| compound | symmetry | case | method | remark | result |
|---|---|---|---|---|---|
| Si2 W1 | I4/mmm | C11b-type structure, compressive loading in the [001] direction, uniaxial stress state | r2SCAN | - | (V − V0)/V0 at 12% strain in compression -7.6 %; (V − V0)/V0 at 14% strain in compression -8.3 %; (V − V0)/V0 at 16% strain in compression -8.3 % |
| Nb | Im-3m | in shear on (001) along [100], other stresses relaxed | r2SCAN | - | change in volume when sheared to 1.4% strain 0.0 %; change in volume when sheared to 3.5% strain 0.0 % |
| Si | Fd-3m | ordered alloy with Ge on 1 of 2 Si sites, charge-neutral SiGe cell with F-43m symmetry, sheared on the (111) plane in the [11-2] direction, remaining stresses relaxed to zero | r2SCAN | - | change in volume when sheared to 1.4% strain 0.0 %; change in volume when sheared to 3.5% strain 0.0 %; change in volume when sheared to 7% strain -0.1 %; change in volume when sheared to 10.5% strain -0.2 %; change in volume when sheared to 14% strain -0.4 %; change in volume when sheared to 17.5% strain -0.7 % |
| In1 P1 | F-43m | under equibiaxial tensile strain in the (100) plane, relaxed along the normal | r2SCAN | - | volumetric strain under a biaxial strain of 23% 1.1 %; volumetric strain under a biaxial strain of 24% -17.9 % |
| Li1 O3 Ta1 | R3c | LiNbO3 structure, under uniaxial tensile stress along [10-11] | r2SCAN | - | volumetric strain at a tensile strain of 12.5% 9.9 % |
| W | Im-3m | tensile loading in the [111] direction, uniaxial stress state | r2SCAN | - | volumetric strain at a tensile strain of 15% 6.2 %; volumetric strain at a tensile strain of 17.5% 7.4 %; volumetric strain at a tensile strain of 20% 8.6 %; volumetric strain at a tensile strain of 22.5% 9.8 %; volumetric strain at a tensile strain of 25% 10.8 %; volumetric strain at a tensile strain of 27.5% 11.7 % |
| C | Fd-3m | (110)[1-10] shear loading, all other σij = 0 | r2SCAN | - | change in volume when sheared to 40.2% strain 2.9 %; change in volume when sheared to 42% strain 3.5 %; change in volume when sheared to 45.5% strain 5.3 % |
| C1 Si1 | P6_3mc | 4H structure, uniaxial strain ⊥ (0001), zero transverse strain | r2SCAN | - | volumetric strain at a tensile strain of 16.5% 16.5 %; volumetric strain at a tensile strain of 18% 18.0 % |
| B1 N1 | F-43m | (111)[11-2] shear loading, all other σij = 0 | r2SCAN | - | change in volume when sheared to 1.4% strain 0.0 %; change in volume when sheared to 3.5% strain 0.0 %; change in volume when sheared to 7% strain 0.1 %; change in volume when sheared to 10.5% strain 0.2 %; change in volume when sheared to 14% strain 0.3 %; change in volume when sheared to 17.5% strain 0.4 % |
| Ba1 O3 Ti1 | P4mm | tetragonal perovskite structure, in shear on (010) along [001], other stresses relaxed | r2SCAN | in r2SCAN the structure is unstable, or nearly so, even before it's strained | change in volume when sheared to 12.2% strain 4.0 %; change in volume when sheared to 14% strain 5.3 %; change in volume when sheared to 14.8% strain 5.9 %; change in volume when sheared to 15.8% strain 6.9 %; change in volume when sheared to 17.5% strain 9.1 % |
| Al1 N1 | P6_3mc | ordered alloy with Si on 1 of 8 N sites, hexagonal wurtzite, P3m1-symmetric Al8N7Si cell with no net charge, shear deformation in the (10-10)[-12-10] system, otherwise stress-free | r2SCAN | - | change in volume when sheared to 21% strain -2.0 %; change in volume when sheared to 24.5% strain -2.6 %; change in volume when sheared to 26.6% strain -3.0 %; change in volume when sheared to 27.4% strain -3.1 %; change in volume when sheared to 28% strain -3.2 %; change in volume when sheared to 28.9% strain -3.3 % |
| B2 Zr1 | P6/mmm | AlB2 structure, sheared on the (0001) plane in the [1-100] direction, all other stresses zero | r2SCAN | past the first instability in r2SCAN | change in volume when sheared to 24.5% strain 6.0 %; change in volume when sheared to 28% strain 7.4 %; change in volume when sheared to 31.5% strain 9.0 % |
| Ga1 N1 | P6_3mc | ordered alloy with Sc on 1 of 4 Ga sites, B4 parent lattice, cell formula Ga3ScN4, cell symmetry P3m1, total charge 0, complete (0001) planes of Sc, [0001] tensile test under uniaxial stress conditions | r2SCAN | - | volumetric strain at a tensile strain of 15% 10.7 %; volumetric strain at a tensile strain of 16.2% 11.9 %; volumetric strain at a tensile strain of 17.5% 13.2 % |
| GaAs | F-43m | in tension along [100], other stresses relaxed | r2SCAN | - | volumetric strain at a tensile strain of 1% 0.4 %; volumetric strain at a tensile strain of 2.5% 1.0 %; volumetric strain at a tensile strain of 5% 2.2 %; volumetric strain at a tensile strain of 7.5% 3.4 %; volumetric strain at a tensile strain of 10% 4.8 %; volumetric strain at a tensile strain of 12.5% 6.3 % |
| Ga2 O3 | C2/m | β-gallia structure, lattice parameters b < c < a, monoclinic angle 104°, uniaxially strained normal to the (001) plane, laterally clamped | r2SCAN | - | volumetric strain at a tensile strain of 1.2% 1.2 %; volumetric strain at a tensile strain of 3% 3.0 %; volumetric strain at a tensile strain of 6% 6.0 %; volumetric strain at a tensile strain of 7.5% 7.5 %; volumetric strain at a tensile strain of 9% 9.0 % |
| Mo | Im-3m | (112)[11-1] shear loading, all other σij = 0 | r2SCAN | - | change in volume when sheared to 21% strain 1.8 %; change in volume when sheared to 24.5% strain 2.3 % |
| Ta | Im-3m | under equibiaxial tensile strain in the (100) plane, relaxed along the normal | r2SCAN | - | volumetric strain under a biaxial strain of 5% 2.7 %; volumetric strain under a biaxial strain of 6% 3.5 %; volumetric strain under a biaxial strain of 8% 5.7 %; volumetric strain under a biaxial strain of 10% 8.4 %; volumetric strain under a biaxial strain of 12% 11.0 %; volumetric strain under a biaxial strain of 14% 13.6 % |
| Si2 Ti1 | Fddd | C54 structure, axes b < a < c, in compression along [001], other stresses relaxed | r2SCAN | past the first instability in r2SCAN | (V − V0)/V0 at 16% strain in compression -5.4 %; (V − V0)/V0 at 16.6% strain in compression -4.7 %; (V − V0)/V0 at 18% strain in compression -2.7 % |
| Ir | Fm-3m | in biaxial tension in (111), equal strains in the plane, free along its normal | r2SCAN | past the first instability in r2SCAN | volumetric strain under a biaxial strain of 8% 11.9 %; volumetric strain under a biaxial strain of 10% 14.8 %; volumetric strain under a biaxial strain of 12% 17.4 %; volumetric strain under a biaxial strain of 13% 18.7 %; volumetric strain under a biaxial strain of 14% 19.9 %; volumetric strain under a biaxial strain of 16% 21.8 % |
| RuAl | Pm-3m | in shear on (123) along [11-1], other stresses relaxed | r2SCAN | run without spin, though a magnetic state lies lower at the highest stress; past the first instability in r2SCAN | change in volume when sheared to 21% strain 2.3 %; change in volume when sheared to 24.5% strain 3.0 %; change in volume when sheared to 26% strain 3.4 %; change in volume when sheared to 28% strain 3.9 %; change in volume when sheared to 31.5% strain 4.7 % |
| NbN | Fm-3m | in shear on (001) along [110], other stresses relaxed | r2SCAN | in r2SCAN the structure is unstable, or nearly so, even before it's strained | change in volume when sheared to 1.4% strain 0.0 %; change in volume when sheared to 3.5% strain 0.0 %; change in volume when sheared to 7% strain 0.0 %; change in volume when sheared to 10.5% strain 0.0 %; change in volume when sheared to 14% strain 0.1 %; change in volume when sheared to 15.8% strain 0.1 % |
| In1 Sb1 | F-43m | tensile loading in the [111] direction, uniaxial stress state | r2SCAN | - | volumetric strain at a tensile strain of 15% 10.4 %; volumetric strain at a tensile strain of 17.5% 12.8 %; volumetric strain at a tensile strain of 18.8% 14.1 %; volumetric strain at a tensile strain of 20% 15.6 % |
| Ge | Fd-3m | in uniaxial strain normal to (100), lateral lattice held | r2SCAN | - | volumetric strain at a tensile strain of 1.2% 1.2 %; volumetric strain at a tensile strain of 3% 3.0 %; volumetric strain at a tensile strain of 6% 6.0 %; volumetric strain at a tensile strain of 9% 9.0 %; volumetric strain at a tensile strain of 12% 12.0 %; volumetric strain at a tensile strain of 15% 15.0 % |
| Al | Fm-3m | in tension along [100], other stresses relaxed | r2SCAN | past the first instability in r2SCAN | volumetric strain at a tensile strain of 35% 23.4 %; volumetric strain at a tensile strain of 37.5% 25.4 % |
| Al1 Ni1 | Pm-3m | constant hydrostatic P = 4 GPa, tension ∥ [111], other σij relaxed, σ and ε referenced to the state under P alone | r2SCAN | past the first instability in r2SCAN | volumetric strain at a tensile strain of 15% 8.2 %; volumetric strain at a tensile strain of 17.5% 9.3 %; volumetric strain at a tensile strain of 20% 10.6 %; volumetric strain at a tensile strain of 22.5% 11.7 %; volumetric strain at a tensile strain of 25% 12.9 %; volumetric strain at a tensile strain of 27.5% 14.0 % |
| NiSi | Pnma | MnP-type structure, axes b < a < c, in shear on (010) along [100], other stresses relaxed | r2SCAN | - | change in volume when sheared to 1.4% strain 0.0 %; change in volume when sheared to 3.5% strain 0.1 %; change in volume when sheared to 7% strain 0.4 %; change in volume when sheared to 10.5% strain 0.9 %; change in volume when sheared to 14% strain 1.5 %; change in volume when sheared to 15.2% strain 1.6 % |
| Hf1 O2 | P2_1/c | baddeleyite, a < b < c, β = 100°, uniaxial strain perpendicular to (010), transverse lattice vectors fixed | r2SCAN | - | volumetric strain at a tensile strain of 1.2% 1.2 %; volumetric strain at a tensile strain of 3% 3.0 %; volumetric strain at a tensile strain of 6% 6.0 %; volumetric strain at a tensile strain of 7.5% 7.5 %; volumetric strain at a tensile strain of 8.5% 8.5 %; volumetric strain at a tensile strain of 9% 9.0 % |
| RuSi | Pm-3m | in tension along [111], other stresses relaxed | r2SCAN | - | volumetric strain at a tensile strain of 1% 0.3 %; volumetric strain at a tensile strain of 2.5% 0.8 %; volumetric strain at a tensile strain of 5% 1.7 %; volumetric strain at a tensile strain of 7.5% 2.7 % |
| N4 Si3 | P6_3/m | β-Si3N4 structure, uniaxial tensile stress along [2-1-10] | r2SCAN | - | volumetric strain at a tensile strain of 15% 7.3 %; volumetric strain at a tensile strain of 17.5% 8.6 %; volumetric strain at a tensile strain of 20% 9.9 %; volumetric strain at a tensile strain of 21.6% 10.8 %; volumetric strain at a tensile strain of 22.5% 11.2 %; volumetric strain at a tensile strain of 23.1% 12.7 % |